compound, symmetry, functional, result
ThB2C2, P4/mbm, "phonons alone in r2SCAN, at 300 K", mean free path of electrons at 300 K in r2SCAN 8.3 nm
tetragonal In2SrBa2O6, I4/mmm, DD-r2SCANH with spin-orbit coupling, excess of the least direct gap over the band gap by DD-r2SCANH 0.81 eV
cubic pyrochlore Sc2Ge2O7, -, DFT (r2SCAN), density 5.20 g/cm³; energy above competing phases -8 meV/atom; cohesive energy 6.02 eV/atom
rhombohedral TiGeO3, R-3, DFT (r2SCAN), volume 14.6 Å³/atom